bare Ni(100), surface Ni atom (bonded to 8 Ni; level with the surface's top heavy atom; one of 16 alike); r2SCAN on r2SCAN+rVV10 geometries; initial-state Bader charge of Ni (no core hole): -0.01 e; final-state Bader charge of Ni, including the core-hole charge: 0.13 e; ground-state spin moment on the nickel atom: 0.81 μ_B; local spin magnetic moment on Ni in the core-hole state: -0.02 μ_B
1H-MoSe<sub>2</sub> monolayer, free-standing, with one top-side Se point vacancy and one Ni atom, relaxed adsorption geometry, approach from above; r2SCAN+rVV10; Bader charge of Ni: -0.07 e; Hirshfeld moment on Ni: 0.00 μ_B; total spin moment M<sub>tot</sub>: 0 μ_B; shortest Ni-Mo distance: 2.48 Å
WSi<sub>2</sub> [I4/mmm], Ni atom occupying a Si lattice site (NiSi); DFT-r2SCAN; Bader charge on Ni: -0.33 e; magnetic moment on the Ni atom: 0.36 μ_B; relaxation volume ΔV<sub>rel</sub>: 0.0 Å^3; minimum Ni-Si distance: 2.44 Å; minimum Ni-W distance: 2.66 Å
one Ni atom on free-standing pristine monolayer MoS<sub>2</sub> in the 1H phase, under 2% biaxial tension, in its adsorbed configuration; r2SCAN+rVV10; Bader charge of Ni: 0.42 e; Hirshfeld moment on Ni: 0.00 μ_B; total spin moment M<sub>tot</sub>: 0 μ_B; shortest Ni-S distance: 2.11 Å; shortest Ni-Mo distance: 2.50 Å
CoSi2 [Fm-3m], Ni migration by the interstitial mechanism; DFT-r2SCAN; Bader charge of Ni in the lowest-energy configuration: -1.14 e; μ(Ni) in the lowest-energy state: 0.0 μ_B; relaxation volume Ω<sub>rel</sub> of the lowest-energy state: 3.4 Å^3; d<sub>min</sub>(Ni-Si) in the lowest-energy configuration: 2.32 Å
pristine NiSi(010) in the Pnma setting with b as the smallest lattice parameter, surface Ni atom (bonded to H and 5 Si, and to Si of the adsorbate; 0.2 Å above the adsorbate-free surface's top heavy atom) beside intact adsorbed trisilylamine, surface coverage 0.89 nm⁻²; r2SCAN on r2SCAN+rVV10 geometries (remark: the thin slab distorts; the surface is metastable, as it has a lower form; partly dissociated, with a bond stretched by over 18%; at best metastable, as a reacted form is lower); initial-state Bader charge of Ni (no core hole): -0.16 e; final-state Bader charge of Ni, including the core-hole charge: 0.15 e
one Ni atom on free-standing monolayer 1H-WS2 with two neighbouring S vacancies in the upper face, where it lands from below; r2SCAN+rVV10; Bader charge of Ni: 0.40 e; Hirshfeld moment on Ni: 0.00 μ_B; total spin moment M<sub>tot</sub>: 0 μ_B; shortest Ni-S distance: 2.10 Å; shortest Ni-W distance: 2.52 Å
Mo<sub>2</sub>C [Pbcn], interstitial Ni (Ni<sub>i</sub>) diffusion, a < c < b; DFT-r2SCAN; Bader atomic charge of nickel in the transition-state configuration: -0.07 e; μ(Ni) at the transition state: 0.0 μ_B; transition-state relaxation volume: 13.7 Å^3; shortest Ni–C separation in the transition-state geometry: 1.99 Å; shortest Ni–Mo separation in the transition-state geometry: 2.22 Å
clean NiAl(110), surface Ni atom (bonded to 6 Al and 4 Ni, and to O of the adsorbate; 0.2 Å below the adsorbate-free surface's top heavy atom) beside reacted O3 (split into 3 × O (on Al and Ni)), surface coverage 1.08 nm⁻²; r2SCAN on r2SCAN+rVV10 geometries (remark: other products may be lower); initial-state Bader charge of Ni (no core hole): -1.18 e; final-state Bader charge of Ni, including the core-hole charge: -0.58 e
TiAlN<sub>2</sub> [I4<sub>1</sub>/amd], Ni atom occupying a N lattice site (NiN), chemically ordered alloy; DFT-r2SCAN; Bader charge on Ni: -1.87 e; magnetic moment on the Ni atom: 0.0 μ_B; relaxation volume ΔV<sub>rel</sub>: 10.4 Å^3; minimum Ni-Ti distance: 2.12 Å; minimum Ni-Al distance: 2.24 Å
Ni dissolved interstitially in low-k organosilicate glass (SiCOH) with two CH3 groups for every three Si, defect charge +1, ensemble average over cells; DFT-r2SCAN (remark: the glass is a bond-switching model); Bader charge of Ni at the start of migration: 0.75 e; total magnetisation at the starting point of the migration path: 1 μ_B; nearest-neighbour distance of Ni in the initial state of migration: 2.02 Å; deformation energy of the glass, initial site of the hop: 0.68 eV
HfN [Fm-3m], interstitial Ni (Ni<sub>i</sub>) diffusion; DFT-r2SCAN; Bader charge of Ni in the lowest-energy configuration: -1.42 e; μ(Ni) in the lowest-energy state: 0.0 μ_B; relaxation volume Ω<sub>rel</sub> of the lowest-energy state: 20.5 Å^3; d<sub>min</sub>(Ni-N) in the lowest-energy configuration: 1.80 Å; d<sub>min</sub>(Ni-Hf) in the lowest-energy configuration: 2.33 Å
nickel adatom on freestanding polycrystalline-type graphene with a 21.8° tilt grain boundary of pentagon-heptagon (5-7) dislocations, in its adsorbed configuration; r2SCAN+rVV10; Bader charge of Ni: 0.55 e; Hirshfeld moment on Ni: 0.00 μ_B; total spin moment M<sub>tot</sub>: 0 μ_B; shortest Ni-C distance: 2.04 Å
RuAl [Pm-3m], Ni diffusion via vacancies, replacing aluminum, with an aluminum-site vacancy as its partner; DFT-r2SCAN; Bader atomic charge of nickel in the transition-state configuration: -1.03 e; μ(Ni) at the transition state: 0.03 μ_B; transition-state relaxation volume: -1.9 Å^3; shortest Ni–Ru separation in the transition-state geometry: 2.25 Å; shortest Ni–Al separation in the transition-state geometry: 2.32 Å
Ta [Im-3m], Ni in an interstitial position (Ni<sub>i</sub>); DFT-r2SCAN; Bader charge on Ni: -1.28 e; magnetic moment on the Ni atom: 0.0 μ_B; relaxation volume ΔV<sub>rel</sub>: 17.1 Å^3; minimum Ni-Ta distance: 2.20 Å
Ta<sub>2</sub>C [P-3m1], Ni in an interstitial position (Ni<sub>i</sub>); DFT-r2SCAN; Bader charge on Ni: -1.58 e; magnetic moment on the Ni atom: 0.0 μ_B; relaxation volume ΔV<sub>rel</sub>: 14.0 Å^3; minimum Ni-Ta distance: 2.26 Å; minimum Ni-C distance: 2.51 Å
TiTaN<sub>2</sub> [I4<sub>1</sub>/amd], interstitial Ni (Ni<sub>i</sub>) diffusion, chemically ordered alloy; DFT-r2SCAN; Bader atomic charge of nickel in the transition-state configuration: 0.09 e; μ(Ni) at the transition state: 0.0 μ_B; transition-state relaxation volume: 17.8 Å^3; shortest Ni–N separation in the transition-state geometry: 1.81 Å; shortest Ni–Ti separation in the transition-state geometry: 2.04 Å; shortest Ni–Ta separation in the transition-state geometry: 2.23 Å
one Ni atom on free-standing monolayer h-BN with a Stone-Wales defect, where it lands from above; r2SCAN+rVV10 (remark: the atom heals the defect); Bader charge of Ni: 0.26 e; Hirshfeld moment on Ni: 0.00 μ_B; total spin moment M<sub>tot</sub>: 0 μ_B; shortest Ni-N distance: 1.89 Å; shortest Ni-B distance: 2.08 Å
isolated Ni atom on a suspended pristine 1H-WSe<sub>2</sub> monolayer, in its adsorbed configuration; r2SCAN+rVV10; Bader charge of Ni: 0.22 e; Hirshfeld moment on Ni: 0.00 μ_B; total spin moment M<sub>tot</sub>: 0 μ_B; shortest Ni-Se distance: 2.21 Å; shortest Ni-W distance: 2.56 Å
Mo [Im-3m], nickel on the molybdenum sublattice at the γ<sub>us</sub> configuration for (110) slip by 1/2[1-11]; DFT-r2SCAN; Bader charge of Ni at the site nearest the fault plane: -0.53 e; nearest-neighbor distance of Ni on the site nearest the fault plane: 2.604 Å; Bader charge of Ni far from the fault: -0.45 e; d<sub>NN</sub>(Ni) far from the fault: 2.734 Å; defect relaxation volume away from the fault, in the bulk-like region: -4.1 Å^3
MoN [Pnma], interstitial Ni (Ni<sub>i</sub>) diffusion, axes b < c < a; DFT-r2SCAN; Bader charge of Ni in the lowest-energy configuration: 0.24 e; μ(Ni) in the lowest-energy state: 0.0 μ_B; relaxation volume Ω<sub>rel</sub> of the lowest-energy state: 12.2 Å^3; d<sub>min</sub>(Ni-N) in the lowest-energy configuration: 1.81 Å
monoclinic HfO<sub>2</sub> [P2<sub>1</sub>/c], Ni in an interstitial position (Ni<sub>i</sub>), charge 0, atom: Ni with 4 O at 1.87 to 2.31 Å and 5 Hf at 2.59 to 2.75 Å, part of the defect; DFT-r2SCAN; ground-state partial charge on nickel from Bader analysis: 0.27 e
one nickel atom on an unsupported, defect-free monolayer of GaS, in its adsorbed configuration; r2SCAN+rVV10; Bader charge of Ni: 0.16 e; Hirshfeld moment on Ni: 0.00 μ_B; total spin moment M<sub>tot</sub>: 0 μ_B; shortest Ni-S distance: 2.19 Å; shortest Ni-Ga distance: 2.35 Å
Re [P6<sub>3</sub>/mmc], Ni substitutional (NiRe); DFT-r2SCAN; Bader charge on Ni: -0.18 e; magnetic moment on the Ni atom: 0.0 μ_B; relaxation volume ΔV<sub>rel</sub>: -3.7 Å^3; minimum Ni-Re distance: 2.70 Å